compound & system & method & remark & result \\
\hline
amorphous SiO2 with 4.1 OH per nm² & reaction Mo(CO)6 → Mo(CO)5* + CO at a full inhibitor layer of (dimethylamino)trimethylsilane (bound by SiMe3(NMe2) + H* → SiC3H9* + C2H7N; 2.8 per nm²), 1.45 nm² cell, gas at 10 Pa & transition-state theory on r2SCAN+rVV10 & not checked against measurements; one patch of a glass that a learned potential made; the slab has a lower form; with estimated vibrations & kB T² d ln k/dT for the reaction from the adsorbed state at 250 °C 2.11 eV; log10(ν / s⁻¹) of the reaction out of the adsorbed state at 250 °C 12.1; log10 of the first-order rate constant for reaction of the adsorbed species, in s⁻¹, at 250 °C -8.2; base-10 logarithm of the reverse rate coefficient in s⁻¹ at 250 °C 6.3; base-10 logarithm of the reactive sticking coefficient, 250 °C -20.5 \\
bare Cu(111) & reaction Hf(NMe2)4 → C8H23HfN4* + H* (by C-H scission; Hf(NMe2)4 = tetrakis(dimethylamido)hafnium) at a full inhibitor layer of pivalic acid (bound by tBuCOOH → C5H9O2* + ½ H2; 3.4 per nm²), 1.48 nm² cell, gas at 10 Pa & transition-state theory on optB88-vdW//r2SCAN+rVV10 & not checked against measurements; the inhibitors move aside, over an unknown barrier; with estimated vibrations & kB T² d ln k/dT for the reaction from the adsorbed state at 250 °C 1.72 eV; log10 of the first-order rate constant for reaction of the adsorbed species, in s⁻¹, at 250 °C -6.7; base-10 logarithm of the reactive sticking coefficient, 250 °C -19.2 \\
TiN(100) (clean surface) & reaction [C4H9S]* + Ru(PhEt)(Et-chd) → [C4H9S]Ru(PhEt)* + Et-chd (Ru(PhEt)(Et-chd) = (1-ethyl-1,4-cyclohexadiene)(ethylbenzene)ruthenium) at a full inhibitor layer of butanethiol (bound by BuSH → C4H9S* + ½ H2; 5.6 per nm²), less one molecule per cell,, 1.78 nm² supercell, gas pressure 10 Pa & transition-state theory on r2SCAN+rVV10 & not checked against measurements; from a constrained structure, not a true saddle; its electronic state is in doubt; the reference layer relaxed to a lower form; with estimated vibrations & kB T² d ln k/dT for the reaction from the adsorbed state at 250 °C 4.19 eV; log10(ν / s⁻¹) of the reaction out of the adsorbed state at 250 °C 13.9; log10 of the first-order rate constant for reaction of the adsorbed species, in s⁻¹, at 250 °C -26.4; base-10 logarithm of the reactive sticking coefficient, 250 °C -40.6 \\
a-Si₃N₄ with 4.3 NH₂/nm² and 4.3 NH/nm² & reaction N-H* + Hf(NMe2)4 → N-Hf(NMe2)3* + HNMe2 (Hf(NMe2)4 = tetrakis(dimethylamido)hafnium) at a full inhibitor layer of CF3COOH (bound by CF3COOH + NH2* → C2O2F3* + NH3; 3.4 per nm²), 1.16 nm² supercell, gas pressure 10 Pa & transition-state theory on HSE06-D3(BJ)//r2SCAN+rVV10 & not checked against measurements; its edge-sharing tetrahedra may be unusually reactive; one patch of a glass that a learned potential made; the slab has a lower form; with estimated vibrations & kB T² d ln k/dT for the reaction from the adsorbed state at 250 °C 1.63 eV; log10 of the first-order rate constant for reaction of the adsorbed species, in s⁻¹, at 250 °C -6.5; base-10 logarithm of the reactive sticking coefficient, 250 °C -21.1 \\
clean ruthenium (0001) surface & reaction HfCp(NMe2)3 → C11H22HfN3* + H* (by C-H scission; HfCp(NMe2)3 = (cyclopentadienyl)tris(dimethylamido)hafnium) at a full inhibitor layer of 2,2,6,6-tetramethyl-3,5-heptanedione (enol) (bound by Hthd → C11H19O2* + ½ H2; 1.9 per nm²), less one molecule per cell,, 1.57 nm² supercell, gas pressure 10 Pa & transition-state theory on r2SCAN+rVV10 & not checked against measurements; the inhibitors move aside, over an unknown barrier; with estimated vibrations & kB T² d ln k/dT for the reaction from the adsorbed state at 250 °C 0.78 eV; log10(ν / s⁻¹) of the reaction out of the adsorbed state at 250 °C 13.1; log10 of the first-order rate constant for reaction of the adsorbed species, in s⁻¹, at 250 °C 5.6; base-10 logarithm of the reverse rate coefficient in s⁻¹ at 250 °C 2.9; base-10 logarithm of the reactive sticking coefficient, 250 °C 0.0 \\
clean tungsten (110) surface & reaction SiMe2(nOct)(NMe2) → C12H28NSi* + H* (by C-H scission; SiMe2(nOct)(NMe2) = (dimethylamino)dimethyl(octyl)silane), 1.48 nm² supercell, gas pressure 10 Pa & transition-state theory on optB88-vdW//r2SCAN+rVV10 & r2SCAN+rVV10 missed its lab check on sticking probabilities; crowded by its periodic images & kB T² d ln k/dT for the reaction from the adsorbed state at 250 °C 0.31 eV; log10 of the first-order rate constant for reaction of the adsorbed species, in s⁻¹, at 250 °C 9.3; base-10 logarithm of the reverse rate coefficient in s⁻¹ at 250 °C 3.2; base-10 logarithm of the reactive sticking coefficient, 250 °C 0.0 \\
Cu₂O(100) with a bridging OH density of 5.6 nm⁻², as a model of the native oxide on Cu & reaction O-H* + Ru(tmm)(CO)3 → O-Ru(CO)3(tmm·H)* (Ru(tmm)(CO)3 = tricarbonyl(trimethylenemethane)ruthenium) at a full inhibitor layer of 3-hexyne (bound by hexyne + H* → C6H11*; 2.8 per nm²), less one molecule per cell,, 1.43 nm² supercell, gas pressure 10 Pa & transition-state theory on r2SCAN+rVV10 & not checked against measurements; with estimated vibrations & kB T² d ln k/dT for the reaction from the adsorbed state at 250 °C 1.44 eV; log10(ν / s⁻¹) of the reaction out of the adsorbed state at 250 °C 12.9; log10 of the first-order rate constant for reaction of the adsorbed species, in s⁻¹, at 250 °C -1.0; base-10 logarithm of the reverse rate coefficient in s⁻¹ at 250 °C 5.9; log10 of the forward turnover frequency in s⁻¹ at 250 °C, neglecting the reverse reaction -7.5 \\
clean platinum (111) surface & reaction [C2H3O2]* + MoCl5 → Cl* + [C2H3O2]MoCl4* at a full inhibitor layer of acetic acid (bound by AcOH → C2H3O2* + ½ H2; 7.2 per nm²), less one molecule per cell,, 1.67 nm² supercell, gas pressure 10 Pa & transition-state theory on optB88-vdW//r2SCAN+rVV10 & not checked against measurements; each molecule is taken to wait as the bound ion; the adsorbed precursor is ionized, so this holds only at about one per cell; with estimated vibrations & kB T² d ln k/dT for the reaction from the adsorbed state at 400 °C 0.85 eV; log10 of the first-order rate constant for reaction of the adsorbed species, in s⁻¹, at 400 °C 5.5; log10 of the forward turnover frequency in s⁻¹ at 400 °C, neglecting the reverse reaction 2.6 \\
a-Al₂O₃ slab with 7.2 surface OH per nm² & reaction OH* + CF3C2H4SH → C3H4F3S* + H2O, 1.11 nm² supercell, gas pressure 10 Pa & transition-state theory on optB88-vdW//r2SCAN+rVV10 & r2SCAN+rVV10 missed its lab check on sticking probabilities; a lower path may exist; one patch of a glass that a learned potential made; the slab has a lower form & kB T² d ln k/dT for the reaction from the adsorbed state at 250 °C 0.97 eV; log10 of the first-order rate constant for reaction of the adsorbed species, in s⁻¹, at 250 °C 2.7; base-10 logarithm of the reverse rate coefficient in s⁻¹ at 250 °C 3.8; base-10 logarithm of the reactive sticking coefficient, 250 °C -6.3 \\
a-Ta₂O₅ slab with 4.7 surface OH per nm² & reaction O-H* + RuCpEt(CO)2 → O-Ru(C5H5)(CO)2* + C2H6 (RuCpEt(CO)2 = dicarbonyl(cyclopentadienyl)(ethyl)ruthenium), 1.27 nm² supercell, gas pressure 10 Pa & transition-state theory on optB88-vdW//r2SCAN+rVV10 & r2SCAN+rVV10 missed its lab check on sticking probabilities; one patch of a glass that a learned potential made; the slab has a lower form & kB T² d ln k/dT for the reaction from the adsorbed state at 250 °C 0.98 eV; log10 of the first-order rate constant for reaction of the adsorbed species, in s⁻¹, at 250 °C 3.1; base-10 logarithm of the reverse rate coefficient in s⁻¹ at 250 °C -2.5; base-10 logarithm of the reactive sticking coefficient, 250 °C -3.7 \\
a-HfO₂ slab with 6.7 surface OH per nm² & reaction [C2H5O]* + HfI4 → I* + [C2H5O]HfI3 at a full inhibitor layer of ethanol (bound by EtOH + OH* → C2H5O* + H2O; 5.9 per nm²), less one molecule per cell,, 1.19 nm² supercell, gas pressure 10 Pa & transition-state theory on optB88-vdW//r2SCAN+rVV10 & not checked against measurements; a lower path may exist; from a constrained structure, not a true saddle; one patch of a glass that a learned potential made; the top may be a constrained point on the way into the layer; with estimated vibrations & kB T² d ln k/dT for the reaction from the adsorbed state at 250 °C 0.68 eV; log10 of the first-order rate constant for reaction of the adsorbed species, in s⁻¹, at 250 °C 5.5; base-10 logarithm of the reactive sticking coefficient, 250 °C -3.9 \\
clean molybdenum (110) surface & reaction Mo(C6H6)2 → C12H11Mo* + H* (by C-H scission) at a full inhibitor layer of bis(dimethylamino)dimethylsilane (bound by SiMe2(NMe2)2 → SiC6H17N2* + ½ H2; 2.0 per nm²), 1.54 nm² supercell, gas pressure 10 Pa & transition-state theory on r2SCAN+rVV10 & not checked against measurements; an unconfirmed saddle; the inhibitors move aside, over an unknown barrier; with estimated vibrations & kB T² d ln k/dT for the reaction from the adsorbed state at 250 °C 1.56 eV; log10(ν / s⁻¹) of the reaction out of the adsorbed state at 250 °C 11.8; log10 of the first-order rate constant for reaction of the adsorbed species, in s⁻¹, at 250 °C -3.3; base-10 logarithm of the reverse rate coefficient in s⁻¹ at 250 °C 6.3 \\